Simulation summary

monoclinic HZO (HfZrO4) [P2_1, no. 4], (100) slab, 10.1-Å-thick slab by DFT (r2SCAN) (remark: doubtful: it includes the strain energy of another functional's geometry) => surface energy 2.04 J/m²
zinc-blende copper(I) chloride [F-43m, no. 216], (110) slab, 9.4-Å-thick slab by DFT (PBEsol) => mean distance to the nearest neighbour 2.256 Å, distance between the film's outermost nuclei 7.923 Å, shortest distance between two atoms 2.226 Å